Calculated properties

a-SiO₂ terminated by OH at an areal density of 4.1 nm⁻², band of the Si-O stretch of O bonded to Hf and Si (mixed with the motion of the slab's own bonds; the lower in wavenumber of 2 such; one mode per cell) at the reacting site before the step O-H* + (O)2Hf(C5H5)(NMe2)* → (O)3Hf(C5H5)* + HNMe2 (earlier: HfCp(NMe2)3 binds at O-H and loses NMe2 as HNMe2, then the grafted group loses NMe2 as HNMe2 to another O-H), cell area 1.5 nm² / r2SCAN+rVV10 (remark: not checked against measurements; one small patch, and a learned potential made the glass) / infrared band strength per cell for out-of-plane polarisation: 0.4 km/mol
amorphous InGaZnO4 with 6.9 OH per nm², band of the C-C stretch of CH3 bonded to C (mixed with the rock of CH3 bonded to C; skeletal bend at C bonded to three C and N; the highest in wavenumber of 4 such; 2 modes per cell) at the reacting site before the step O-SiH2(NHtBu)* + H2O → O-SiH2(OH)* + tBuNH2 (earlier: SiH2(NHtBu)2 binds at O-H and loses NHtBu as tBuNH2), 1.2 nm² cell / GGA-PBEsol (remark: not checked against measurements; one small patch, and a learned potential made the glass) / infrared band strength per cell for out-of-plane polarisation: 3.0 km/mol
Si(100)-(2×1), with one OH and one H on each dimer, and every OH on the same side of the row, band of the bend of OH bonded to Si (mixed with the Si-O stretch of OH bonded to Si; motion of the slab's own bonds; one mode per cell) at the reacting site after the step O-H* + O-MoO2Cl* → (O)2MoO2* + HCl (earlier: MoO2Cl2 binds at O-H and loses Cl as HCl), 1.2 nm² cell / r2SCAN+rVV10 (remark: not checked against measurements; the product may have lower forms) / infrared band strength per cell for out-of-plane polarisation: 7.7 km/mol
hydroxylated monoclinic ZrO2(001), with 7.5 bridging OH per nm², band of the Si-O stretch of O bonded to Si and two Zr (mixed with the skeletal bend at Si bonded to three C and O; one mode per cell) at the reacting site after the step O-H* + SiMe3(NMe2) → O-SiMe3* + HNMe2, 1.1 nm² cell / rev-vdW-DF2 (remark: not checked against measurements; the product may have lower forms) / infrared band strength per cell for out-of-plane polarisation: 180 km/mol
β-Si3N4(0001) with 6.0 NH2 and 6.0 NH per nm², band of the symmetric Hf-N stretch of NH2 bonded to Hf (one mode per cell) at the reacting site after the step N-Hf(NH2)(NEtMe)2* + NH3 → N-Hf(NH2)2(NEtMe)* + HNEtMe (earlier: Hf(NEtMe)4 binds at N-H and loses NEtMe as HNEtMe, then NH3 replaces the grafted group's NEtMe with NH2, releasing HNEtMe), 1.5 nm² cell / GGA-PBEsol (remark: not checked against measurements; the product may have lower forms; less sure, as it couples to atoms that were held; rough, from few k-points) / in-plane IR intensity per cell (x + y): 140 km/mol
adsorbate-free Mo(110), band of the twist of CH2 bonded to C and three Mo (mixed with the antisymmetric deformation of CH3 bonded to C; rock of CH3 bonded to C; one mode per cell) at the reacting site before the step Et* → CH2=CH2* + H* (earlier: Et is adsorbed alone), cell area 1.1 nm² / rev-vdW-DF2 (remark: not checked against measurements) / infrared band strength per cell for out-of-plane polarisation: 0.0 km/mol
hydroxylated α-Al₂O₃(0001) surface with 15.3 bridging OH groups per nm², band of the symmetric Si-C stretch of CH3 bonded to Si (one mode per cell) at the reacting site after the step O-H* + SiMe2(NMe2)2 → O-SiMe2(NMe2)* + HNMe2, cell area 1.4 nm² / GGA-PBEsol (remark: not checked against measurements; the product may have lower forms; rough, from few k-points) / in-plane IR intensity per cell (x + y): 120 km/mol
OH-functionalized 4H-SiC(0001) with one group per top-layer Si atom, band of the bend of OH bonded to Si (3 modes per cell) at the reacting site before the step O-H* + SiMe3(NMe2) → O-SiMe3* + HNMe2, cell area 1.0 nm² / GGA-PBEsol (remark: not checked against measurements; an idealized termination; rough, from few k-points) / in-plane IR intensity per cell (x + y): 540 km/mol